Calculations on Ni2CuZn5 in I4/mmm with GGA-PBEsol yield a density of states within about 0.2 eV of the Fermi energy of 0.399 states/eV per atom.